niobium titanium indium boride NbTi2InB (space group P4/mmm)
functional: AM05
formation energy from the elements: -0.32 eV per atom

PdRb2F3I (space group Amm2)
functional: DFT-PBEsol
formation energy from the elements: -1.89 eV per atom

molybdenum titanium carbide Mo3TiC4 (space group Cmmm)
functional: optB86b-vdW
formation energy from the elements: -0.25 eV per atom

CaMgHgF6 (space group Imm2)
functional: DFT-PBEsol
formation energy from the elements: -2.89 eV per atom

PtAgCuAl intermetallic (space group P42/mmc)
functional: DFT-r2SCAN
formation energy from the elements: -0.37 eV per atom

GaBa2O3Br (space group P4/nmm)
functional: GAM
remark: doubtful: it includes the strain energy of another functional's geometry
formation energy from the elements: -2.07 eV per atom

cesium indium chloride CsInCl3 (space group Fm-3m)
functional: AM05
formation energy from the elements: -1.60 eV per atom

Ba2ScAsS3O3 (space group Fmm2)
functional: vdW-DF2
formation energy from the elements: -2.04 eV per atom

titanium bismuth selenide Ti2Bi5Se12 (space group C2/m)
functional: DFT-r2SCAN
formation energy from the elements: -0.59 eV per atom

RbZnCdBO3Cl2 (space group R3)
functional: MACE-MPA-0 (machine-learned potential)
formation energy from the elements: -1.91 eV per atom

TaMo5 intermetallic (space group P4/mmm)
functional: PET-MAD-S 1.6 (machine-learned potential)
formation energy from the elements: -0.08 eV per atom

VMo5Ni2 intermetallic (space group P-4m2)
functional: PET-OMat-S (machine-learned potential)
formation energy from the elements: 0.00 eV per atom

NaSnN (space group P63mc)
functional: rev-vdW-DF2
formation energy from the elements: -0.18 eV per atom

Ga2Al3P5 (space group Imm2)
functional: DFT-PBEsol
formation energy from the elements: -0.50 eV per atom

TiPtAl intermetallic (space group P63/mmc)
functional: DFT-r2SCAN
formation energy from the elements: -0.99 eV per atom

Hf2CS MAX phase
functional: OFR2
remark: doubtful: it includes the strain energy of another functional's geometry
formation energy from the elements: -1.51 eV per atom

Mg6S2Te3Se (space group P1)
functional: optB86b-vdW
remark: doubtful: it includes the strain energy of another functional's geometry
formation energy from the elements: -1.15 eV per atom

sodium silver telluride NaAgTe (space group P63/mmc)
functional: LAK
formation energy from the elements: -0.60 eV per atom

HgPb3Se2Te2 (space group P3m1)
functional: PET-OMat-S (machine-learned potential)
formation energy from the elements: -0.30 eV per atom

strontium copper oxide Sr2CuO4 (space group I4/mmm)
functional: DFT (LDA)
formation energy from the elements: -2.36 eV per atom

zirconium niobium boride ZrNbB4 (space group Immm)
functional: DFT-PBEsol
formation energy from the elements: -0.94 eV per atom

Ti4C3N (space group P4/mmm)
functional: DFT-PBEsol
remark: doubtful: two programs disagree under PBEsol
formation energy from the elements: -1.20 eV per atom

Au2PtCuLa2Ge4 (space group C222)
functional: r2SCAN+D3(BJ)+SOC
remark: doubtful: it includes the strain energy of another functional's geometry
formation energy from the elements: -0.70 eV per atom

cadmium tantalum nitride CdTaN2 (space group P4/mmm)
functional: DFT-r2SCAN
formation energy from the elements: -0.14 eV per atom